HISS predicts that a Si vacancy (V_Si) near the interface of a coherent Si0.75Ge0.25 film on Si(001) (3.4 Å into the Si from interface 1, at a site bonded to 4 Si) (remark: one site in one model; a nearby site is lower; a lower state of another sort isn't counted; the same calculation in HSE06 missed its lab check) has a transition level above valence band of Si0.75Ge0.25 (+1/0) of 0.20 eV and a transition level above valence band of Si0.75Ge0.25 (0/-1) of 0.61 eV.
DFT (r2SCAN) gives an O atom (bonded to 2 In and 1 Ga; 3.25 Å from the defect) at an O vacancy (charge 0; the missing O was bonded to 2 In, 1 Ga and 1 Zn; nearest metals Ga at 1.4 Å, In at 2.0 Å, Zn at 2.5 Å, In at 2.7 Å and Zn at 3.2 Å) in amorphous InGaZnO4 (remark: not checked against measurements; a learned potential made the glass; with the core hole its sign may differ) an initial-state O 1s binding-energy shift (relative to its element's mean in the defect-free film) of -0.29 eV and an initial-state O 1s binding-energy shift (relative to the same atom without the defect) of -0.19 eV.
hybrid DFT (HSE06) gives a H interstitial (H_i) in alpha-Al2O3 (charge 0, spin 1/2, about S6 symmetry, nucleus: O with 4 Al at 1.85 to 1.97 Å, 4.23 Å from the atom with the most spin, mean of 6 alike) (remark: this charge is never the stable one) a principal ¹⁷O hyperfine value (smallest in size) of -1.09 MHz, a principal ¹⁷O hyperfine value (middle in size) of -1.14 MHz, a principal ¹⁷O hyperfine value (largest in size) of -2.08 MHz and a core-polarization part of the isotropic ¹⁷O hyperfine coupling of 0.14 MHz.
hybrid DFT (HSE06) predicts that O-site N adjacent to O-site N (N_O–N_O) in monoclinic HfO2 in #14 (charge -1, spin 1/2, on the O site with 4 Hf at a mean 2.20 Å and the O site with 4 Hf at a mean 2.20 Å, about Ci symmetry, nucleus: Hf with 6 O at 2.06 to 2.27 Å and 1 N at 2.23 Å, 2.23 Å from the atom with the most spin, mean of 2 alike) (remark: this charge is never the stable one; the isotropic part lacks core polarization) has an isotropic ¹⁷⁷Hf hyperfine coupling a of 19.6 MHz and an axial ¹⁷⁷Hf hyperfine coupling b (A∥ = a + 2b) of 3.39 MHz.
PBE0-D3(BJ)/SMD//B3LYP-D4 predicts that the aqueous-phase oxidation of GeF3-SiH3 (a cluster representing SiGe) at the Ge-Si bond by the HO2⁻ ion (3 further explicit waters, etchant at 1 mol/L, multistep oxidation) (remark: this method missed its lab check; the change with temperature is unreliable; ωB97M-V's barriers for Ge and SiGe are far above those from measured etch rates) has a log10 of the Eyring rate per bond in s⁻¹ (80 °C, 1 mol/L of etchant) of 4.5.
r2SCAN+rVV10 predicts that wurtzite-structure GaN containing 4.17 at.% lithium and 4.17 at.% niobium relative to total cations (stress-free, one quasi-random Ga44Li2Nb2N48 cell) (remark: not checked against measurements) has a static permittivity perpendicular to c (at fixed strain) of 10.19 and a static permittivity along c (at fixed strain) of 11.63.
r2SCAN on HSE06 geometries gives Si-site Sn adjacent to a H interstitial (Sn_Si–H_i) in quartz (SiO2) in #154 (charge 0, spin 1/2, about C1 symmetry, nucleus: H with 1 O at 0.97 Å, part of the defect, 2.72 Å from the atom with the most spin) an isotropic ¹H hyperfine coupling a of 0.38 MHz, an axial ¹H hyperfine coupling b (A∥ = a + 2b) of 1.60 MHz and a net spin on the atom (in its Voronoi cell) of 0.001 electrons.
DFT-PBEsol predicts that C-site B adjacent to the C vacancy (B_C–V_C) in 4H-SiC (in the lowest form on its migration path) (remark: a rival form or path lies close; not checked against measurements) has a relaxation volume (charge -1, Fermi level at the valence band top) of 2.0 Å³ and a relaxation volume (charge -1, Fermi level at the conduction band bottom) of 1.9 Å³.
PBE0-D3(BJ)//ωB97X-D3(BJ) gives the gas-phase DI channel e⁻ + PO2I → 2e⁻ + POI⁺ + O (remark: not checked against measurements) a thermochemical threshold energy at 0 K of 14.66 eV.
optB88-vdW//rev-vdW-DF2 predicts that RuO/Ru(0001) (remark: the same calculation in rev-vdW-DF2 missed its lab check) has a formation energy (against Ru(s), H2O(g) and H2(g)) of 1.08 eV.
LAK + defect scattering theory gives off-center S on Mo's site in molybdenum silicide (MoSi2) in #139 (remark: not checked against measurements; only the initial slope, as a whole at.% may add far less) a residual resistivity in the dilute limit (averaged over directions) of 177 μΩ cm per at.%.
ωB97M-V without VV10//ωB97X-D3(BJ) predicts that gaseous PI2 (name: phosphorus diiodide) has a dipole moment of 0.11 D.
scalar-relativistic r2SCAN predicts that the Cr–Ta pair (neutral atoms, isolated) (lowest electronic state found, spin-unrestricted) has a net number of unpaired spins (0.3 Å apart) of 3, a net number of unpaired spins (0.35 Å apart) of 3, a net number of unpaired spins (0.4 Å apart) of 3, a net number of unpaired spins (0.45 Å apart) of 1, a net number of unpaired spins (0.5 Å apart) of 1 and a net number of unpaired spins (0.6 Å apart) of 1.
RPBE//rev-vdW-DF2 predicts that adsorbed NH on Si-terminated PtSi(011), with lattice axes ordered b < a < c (1.58 nm² cell) (remark: not checked against measurements; the surface itself rearranges) has a mean formation energy per adsorbate (0.6 per nm², against NH3(g) and H2(g)) of 0.57 eV and a mean formation energy per adsorbate (7.6 per nm², against NH3(g) and H2(g)) of 0.60 eV.
ωB97M-V//ωB97X-D3(BJ) predicts that gaseous SiFClI⁺ (cation of: chlorofluoroiodosilyl radical) has a ground-state spin multiplicity of 1.
RPBE//rev-vdW-DF2 predicts that BOC(CF3)(CHC(CF3)(O))* → hfac* + B* on the Ir(111) surface (hfac: hexafluoroacetylacetonate) (remark: not checked against measurements) has a reaction energy (each species adsorbed separately) of 0.96 eV.
ωB97M-V//PBE0-D3(BJ) predicts that the gas-phase reaction Ru(allyl)2(CO)2 → Ru(allyl)2(CO) + CO (remark: this method missed its lab check) has a bond dissociation enthalpy at 298 K of 149.5 kJ/mol, a Gibbs energy of reaction at 298 K and 1 bar of 103 kJ/mol, a Gibbs energy of reaction at 500 K and 1 bar of 70 kJ/mol and a Gibbs energy of reaction at 700 K and 1 bar of 37 kJ/mol.
CCSD(T)//ωB97X-D3(BJ) gives the gas-phase abstraction MoCl5 + H → MoCl4 + HCl (remark: the same calculation in ωB97M-V missed its lab check on activation energies; its basis overbinds saddles with such heavy atoms, so the barrier is probably too low) an activation enthalpy at 298 K (from separated reactants, triplet path) of 0.2 kJ/mol.
harmonic transition-state theory on rev-vdW-DF2 gives the surface reaction MoOCl4_ads → MoOCl3_ads + Cl_ads on Mo(110) with 14.3 × 10¹⁴ cm⁻² of preadsorbed Zn (1.12 nm² cell) (remark: this method missed its lab check on clean surfaces' barriers; DFT didn't follow the whole path; may be too fast, as any rise to the separated fragments isn't counted) a log10 of the forward rate constant in s⁻¹ (200 °C) of 8.1, a log10 of the forward rate constant in s⁻¹ (300 °C) of 8.9, a log10 of the forward rate constant in s⁻¹ (400 °C) of 9.5 and a log10 of the reaction probability per collision from the gas (300 °C) of 0.0.
PBE0-D3(BJ)//ωB97X-D3(BJ) predicts that the gas-phase ion-pair formation e⁻ + nBuSH → CH3CH2CH2CH2S⁺ (rearranged) + H⁻ + e⁻ (parent molecule: 1-butanethiol) (remark: not checked against measurements) has a thermochemical threshold energy at 0 K of 9.03 eV.
LAK on r2SCAN geometries gives an H atom (of a hydroxyl; nearest O at 0.989 and 1.77 Å; its O has Zn at 2.01 Å (which has 4 O), Zn at 2.23 Å (4 O), Zn at 2.32 Å (4 O), In at 2.47 Å (6 O)) at an O vacancy holding two H (charge +2; as one H on metal and a hydroxyl; the missing O was bonded to 2 In and 2 Zn; nearest metals Zn at 1.8 Å, Zn at 2.3 Å, In at 2.5 Å, In at 2.6 Å and Zn at 2.8 Å) in amorphous In-Zn-O with In:Zn = 1:3 (remark: such values missed their lab check, which had only other elements; a learned potential made the glass) a quadrupole coupling C_Q of ²H of 0.216 MHz and a field-gradient asymmetry η of 0.10.
LAK predicts that LiRhIn2 in Fm-3m (r2SCAN structure) has a mean Fermi velocity of 10.0 ×10⁵ m/s.
DFT (LDA) gives the perovskite compound SrTiO3 ((111) film clamped to the lattice of BaSnO3, space group Cc, pseudocubic axes a ≤ b ≤ c, single domain at 0 K and fixed strain) (remark: the same calculation in r2SCAN+rVV10 missed its lab check; the cell is polar, so this may be a frozen ferroelectric's response; omits the quantum motion that keeps real SrTiO3 non-polar) a permittivity between fields of ±1 MV/cm (normal to the film) of 36.1, a polarization induced by 1 MV/cm (normal to the film, in the stiffer sense) of 3.07 μC/cm² and an energy density stored at 1 MV/cm (normal to the film, in the stiffer sense) of 1.52 J/cm³.
DFT (r2SCAN) predicts that cleavage through a sheet of Zn on Si sites in the (111) plane of Si in Fd-3m (1.95 Zn per nm² or 1 per 4 primitive cells of the plane, neutral cell, cut between atomic planes 2.36 Å apart) (remark: not checked against measurements; may depend on the slab's thickness; less certain, as the guest may lift the face's reconstruction) has a change in the relaxed work of separation per Zn atom (its segregation energy from the crystal to the new surface, negative if it embrittles) of -1.67 eV, a relative change in the relaxed work of separation (from the pure crystal's) of -17.2 % and a relaxed work of separation (both faces together) of 2.51 J/m².
rev-vdW-DF2 gives subsurface interstitial F under the W(110) surface (the most weakly bound atom of an adsorbed layer of 5.3 F atoms/nm² (3 per cell), with the others left on the surface, most stable site up to 2.15 Å deep) (remark: this method missed its lab check on pure metals) an energy relative to F on the surface of 5.12 eV.
LAK on r2SCAN geometries gives SnO2:Ce (P42/mnm, 6.25% of the Sn sublattice, [Ce] = 1.7×10²¹ cm⁻³) (periodic array of neutral dopants, at the undoped r2SCAN lattice, no spin-orbit coupling) (remark: not checked against measurements) a mean energy of the Ce f level in the conduction band (above the valence band edge) of 3.09 eV, a bottom of the Ce f level in the conduction band (above the valence band edge) of 2.82 eV, a top of the Ce f level in the conduction band (above the valence band edge) of 3.7 eV, a filling of the Ce f level in the conduction band of 0.0 % and a share on Ce of the Ce f level in the conduction band of 92 %.
PBEsol on r2SCAN geometries predicts that W migration by the interstitial mechanism in Nb4N3 in I4/mmm (remark: not checked against measurements; a lower path may be missing) has a migration barrier (within the (001) plane) of 2.81 eV, a migration barrier (in all three dimensions) of 3.07 eV and a solution energy at the highest saddle (against bulk W) of 10.67 eV.
B3LYP-D4/C-PCM predicts that the aqueous cleavage of the Si-Sn bond of SiF3-SnH3 (a cluster model of SiGeSn) by HF2⁻ (3 further explicit waters, etchant at 1 mol/L, associative path) (remark: this method missed its lab check; rough, as its top isn't a saddle) has a Gibbs energy rise at 25 °C (between the two points that set ωB97M-V's barrier) of 30.5 kJ/mol.
CCSD(T)//ωB97X-D3(BJ) predicts that Cl⁻ production by DEA to gas-phase HfCl2I with HfClI as the neutral fragment (remark: not checked against measurements) has a thermochemical threshold energy at 0 K of 1.61 eV.
RPBE ΔSCF on r2SCAN+rVV10 geometries gives a C atom (bonded to 3 H and Pt; one of 2 alike) of gaseous (1,5-cyclooctadiene)dimethylplatinum (PtMe2(cod)) (isolated molecule) (remark: its lab check passed, but lacked some of these elements) a core-level C 1s binding energy (from the vacuum level, calibrated to one measured line) of 288.78 eV and a core-level C 1s binding-energy shift (relative to C bonded to 4 H in gaseous CH4) of -2.07 eV.
r2SCAN-D4/SMD//B3LYP-D4 predicts that the acetic acid attack in water that cleaves the Al–N bond of an Al(OH)2(H2O)-NHAl(OH)2(H2O) cluster used to model AlN (3 further explicit waters, etchant at 1 mol/L, a path on which the metal first binds the new group) (remark: this method missed its lab check; the metal has fewer neighbors than in many solids, so may react far more easily than its film; the metal may hold too few waters; ωB97M-V's barriers on metals are below measured ones; forms with a further bridge, which can be much lower, were left out) has a Gibbs energy barrier at 25 °C (largest rise from the reactants or any minimum reached first) of 47.5 kJ/mol and a log10 of the Eyring rate per bond in s⁻¹ (25 °C, 1 mol/L of etchant) of 4.5.
DFT (r2SCAN) predicts that the Σ77 (645)[11-2] symmetric tilt grain boundary in CsCl-type RhAl has a radius of the largest interstitial hole, to the nearest nucleus of 2.22 Å.